Simulation summary

cubic Mo (Im-3m), unsupported 0.46-nm-thick nanosheet with (111) faces, made, conduction along [1-21] at 300 K, 5 atomic planes thick by PBEsol on rescaled r²SCAN geometries (remark: not checked against measurements; very sensitive to the Fermi level) -> ballistic conductance per width 1.56 G₀/nm, ballistic conductance per cross-sectional area 0.268 ×10¹⁵ S/m², ratio to the bulk's ballistic conductance per area 0.209, ratio to the bulk's conductivity (at the same constant relaxation time) 0.0713
6-layer stack of BN in Ab Bc Ab Bc Ca Ab stacking, bottom-up stacking notation, uppercase anions by HSE06 on r²SCAN+rVV10 geometries (remark: not checked against measurements) -> calculated band gap 5.41 eV
polar orthorhombic (Pca21) ZrO2 with In on 6.25% of the cation sites and compensating vacancies on 1.56% of the O sites, (001) film at 0% biaxial strain, one quasi-random Zr30In2O63 cell, uniform polarization reversal with the polar and spacer layers swapping roles by r²SCAN+rVV10 (remark: this method missed its lab check; real films switch at far lower fields) -> intrinsic coercive field from the path's steepest slope (forward) 8.0 MV/cm, intrinsic coercive field from the path's steepest slope (backward) 7.7 MV/cm
unsupported 5-cation-layer HfO2 (101) slab cleaved from the tetragonal P42/nmc phase, orientation given for a 3.6 × 3.6 × 5.2 Å bulk cell, each surface with 4 NH in place of 4 O per 45 Å² by LDA on r²SCAN+rVV10 geometries (remark: not checked against measurements; the bare film is only metastable; it may have no barrier to the lower form; only metastable) -> energy change from the bare film (per O replaced by NH, taking up NH3 and giving off H2O, negative if favorable) 1.042 eV
α-cristobalite SiO2(101), 4.9 nm⁻² F, + 4.9 nm⁻² HF, recoil ejection of HF from the surface, outward-normal kick to the whole HF, not covalently bound, F 1.21 Å below the topmost atom, 1.63 nm² surface cell at 0 K by PBEsol on r²SCAN geometries (remark: not checked against measurements) -> frozen-atom removal energy (to take neutral HF far away with every atom frozen) 1.08 eV
clean GaN(10-10), ordered monolayer of the thiol C6HF5S (R-SH → RS* + H*, R = pentafluorophenyl, H* on a surface anion), packing density 3.04 molecules/nm², 1 per supercell by rev-vdW-DF2 (remark: this kind of calculation missed its lab check) -> monolayer thickness (from the uncoated surface's top atom to the molecules', not counting H) 5.7 Å
the aqueous reaction S(O)2(OH)(OOH) + GeH2(OH)(GeH3) → H2SO4 + GeH2(OH)(OGeH3), undissociated molecules at 1 mol/L in pure water, no explicit solvent by ωB97M-V/C-PCM//B3LYP-D4 (remark: checked against only a few measurements) -> Gibbs energy of reaction at 25 °C -388.8 kJ/mol
rutile GeO2 (P42/mnm), Ga_Ge–Si_Ge pair, net charge -1 e by DFT-r2SCAN -> Bader charge of Ge (mean over 2 atoms 4.3 Å from the defect's centre) 2.58 e
the reaction C2H4* → 2 CH2* on Si-terminated PtSi(011) (axes b < a < c) precovered with 15.8 Si per nm², 1.58 nm² cell by optB88-vdW//rev-vdW-DF2 (remark: the same calculation in rev-vdW-DF2 missed its lab check on clean surfaces' barriers; the surface itself rearranges; the layer rearranges into a higher form than its reference, and a lower one may exist; the barrier may be too high, as the path starts above the reactants' lowest state; the search may have missed a lower arrangement of the layer) -> activation barrier from the adsorbed reactant 2.48 eV
amorphous gallium zinc oxide with an atomic Ga:Zn ratio of 1:5, Zn atom (bonded to 4 O; 2.47 Å from the defect) at an O vacancy holding two H (charge +2; as one H on metal and a hydroxyl; the missing O was bonded to 4 Zn; nearest metals Zn at 1.9 Å, Zn at 2.0 Å, Zn at 2.4 Å, Zn at 2.7 Å and Zn at 3.5 Å) by HSE06 on r²SCAN geometries (remark: such values missed their lab check; a learned potential made the glass) -> quadrupole coupling C_Q of ⁶⁷Zn 28.9 MHz
orthorhombic TiSi2 (Cmcm), freestanding [100]-oriented nanowire, 0.45 nm in diameter,, 4 atoms/cell, cell formula TiSi3 by DFT-r2SCAN -> share of the bulk's bonds lost in the ideal cut (bonds of up to 3.1 Å) 53 %, share of undercoordinated atoms in the ideal cut 100 %
reaction Si3H8* → SiH3SiH2SiH2* + H* on Si-terminated NbSi2(10-12) precovered with 7.8 CH3O per nm², supercell area of 1.53 nm² by harmonic transition-state theory on r²SCAN+rVV10//rev-vdW-DF2 (remark: the same calculation in rev-vdW-DF2 missed its lab check on clean surfaces' barriers; the surface itself rearranges; the layer rearranges into a higher form than its reference, and a lower one may exist; the barrier may be too high, as the path starts above the reactants' lowest state) -> log10 of the backward rate constant in s⁻¹ (300 °C, per site at unit coverages) -1.6
hydroxylated α-Al2O3(0001), with 15.3 bridging OH per nm², reaction O-H* + Cu(dmap)2 → O-Cu(dmap)* + Hdmap (first ligand exchange; dmap = 1-dimethylamino-2-propoxo), 1.37 nm² cell by rev-vdW-DF2//r²SCAN+rVV10 (remark: not checked against measurements) -> adsorption energy before reaction (negative if bound) -1.45 eV, reaction energy (from the separated reactants to the separated products) 0.27 eV, reaction energy (from the separated reactants to the separated products, at the best site found) 0.04 eV, reaction energy (from the separated reactants to the adsorbed products, before desorption) -0.50 eV, desorption energy of the gaseous product 0.77 eV
amorphous InGaZnO4 with a low mass density of 5.24 g cm⁻³, hydroxyl's O at interstitial H (charge +1) by r²SCAN with a full core hole (remark: such values missed their lab check; a learned potential made the glass; some sites aren't minima in HSE06; some sites include a lasting rearrangement of the glass) -> centroid of the O K-edge absorption (over 528 to 548 eV, with 1 eV broadening, calibrated to ZnO's measured peak, lowest of 36 sites) 538.92 eV, centroid of the O K-edge absorption (over 528 to 548 eV, with 1 eV broadening, calibrated to ZnO's measured peak, highest of 36 sites) 539.78 eV, scatter (1σ) of the centroid of the O K-edge absorption (over 36 sites) 0.23 eV, centroid of the O K-edge absorption (over 528 to 548 eV, with 1 eV broadening, calibrated to ZnO's measured peak, mean over the 5 sites where it's bonded to 1 Ga and 1 Zn) 539.34 eV, centroid of the O K-edge absorption (over 528 to 548 eV, with 1 eV broadening, calibrated to ZnO's measured peak, mean over the 4 sites where it's bonded to 2 In) 539.22 eV, centroid of the O K-edge absorption (over 528 to 548 eV, with 1 eV broadening, calibrated to ZnO's measured peak, mean over the 6 sites where it's bonded to 2 In and 1 Zn) 539.07 eV
Te-doped BAs (F-43m, 3.12% of As sites substituted, 1.1×10²¹ cm⁻³), periodic dopants in charge state q = 0, undoped lattice parameters from r2SCAN, w/o SOC by HSE06 on r²SCAN geometries (remark: not checked against measurements) -> dopant scattering potential for electrons (rms matrix element times cell volume, between states 0.66 Å⁻¹ apart and 0.01 eV from the band edge) 28 eV Å³
bare Ru(10-10) following chlorine adsorption, 2.2 × 10¹⁴ cm⁻² Cl added, removal of one surface atom as Ru(g), 0.92 nm² supercell by rev-vdW-DF2//r²SCAN+rVV10 (remark: not checked against measurements; an upper bound; its electronic state is in doubt; r2SCAN+rVV10's magnetism here may be an artefact) -> removal energy (at the easiest site found, with any ligands taken from the surface) 8.31 eV
gas-phase silylation Sc(Me-amd)Cp2 + SiH4 → Sc(SiH3)Cp2 + HMe-amd, HMe-amd: N,N'-dimethylacetamidine, Me-amd: N,N'-dimethylacetamidinate by PW6B95-D3(BJ)//ωB97X-D3(BJ) (remark: not checked against measurements; the saddle lies below the separated products) -> activation enthalpy at 298 K (from separated reactants, singlet path) 110.6 kJ/mol
diamond cubic Si (Fd-3m), Au on Si's site next to interstitial C, net spin 2 μB at charge +1 and 1 μB at charge 0 by r²SCAN + one-dimensional multiphonon theory with HSE06 coupling (remark: the same atoms are lower as another defect; the spin is unsure; such values missed their lab check badly, and real capture can be far faster) -> direct multiphonon capture cross-section at 300 K (hole capture at charge 0) 9.4e-15 cm²
cubic PtAl2 (Fm-3m), fluorite structure, hydrostatically compressed to 8 GPa then sheared on (001) along [110], all other stresses relaxed, zero strain and stress at the pressurized state by DFT-r2SCAN (remark: past the first instability in r2SCAN) -> strain enthalpy (at 30.5% shear strain) 173.2 meV/atom, strain enthalpy (at 31.5% shear strain) 182.3 meV/atom, strain enthalpy (at 32.4% shear strain) 190.3 meV/atom
bare r-TiO2(110) (r = rutile), etch step *TiCl + HCl(g) → *TiCl-Cl + H (on 1 O) (HCl splitting its H-Cl bond; once the site has reacted with 1 HCl), 1.15 nm² supercell by rev-vdW-DF2//r²SCAN+rVV10 (remark: not checked against measurements; other bonds change too; sensitive to the slab's thickness) -> reaction energy (from the separated reactants to the product) -1.10 eV
an S vacancy with added 2 F near the interface of amorphous HfO2 on monolayer WS2, 1.5 Å into the monolayer WS2 from interface 1 by r²SCAN+rVV10 (remark: one site in one model; includes a wider rearrangement of the stack; not checked against measurements) -> binding energy (positive if bound) relative to 2 free F atoms (charge 0 before and after) 7.96 eV, binding energy (positive if bound) relative to 2 free F atoms (charge -1 before and after) 8.04 eV, binding energy (positive if bound) relative to 2 free F atoms (charge -2 before and after) 8.27 eV, binding energy (positive if bound) relative to 2 free F atoms (Fermi level at the VBM of monolayer WS2) 7.96 eV, binding energy (positive if bound) relative to 2 free F atoms (Fermi level at mid-gap of monolayer WS2) 7.96 eV, binding energy (positive if bound) relative to 2 free F atoms (Fermi level at the CBM of monolayer WS2) 8.06 eV
the gas-phase reaction Fe(CO)4(CNMe) → Fe(CO)4 + CNMe, CNMe: methyl isocyanide by a collision-limit estimate on PBE0-D3(BJ) (remark: not checked against measurements; a ground state's spin is unsure) -> log10 of an upper bound on the high-pressure rate constant in s⁻¹ (200 °C) -0.4
β-Si3N4(0001) with 6.0 OH and 6.0 NH per nm², gain peak (mostly the O-H stretch of OH bonded to Si) in the infrared difference spectrum (after less before, reacting groups only, field normal to the surface, 20 cm-1 line width) of the step O-H* + HfCl4 → O-HfCl3* + HCl, 1.5 nm² cell by r²SCAN+rVV10 (remark: not checked against measurements; the product may have lower forms) -> infrared intensity gained (per cell, as that of one line of the same height) 37 km/mol
homogeneous gas-phase protolytic reaction between MoF5 and HCOOH producing Mo(HCOO)F4 and HF by PBE0-D3(BJ)//ωB97X-D3(BJ) (remark: the same calculation in ωB97M-V missed its lab check on activation energies; a lower saddle may exist) -> activation enthalpy at 298 K (from separated reactants, doublet path) -5.9 kJ/mol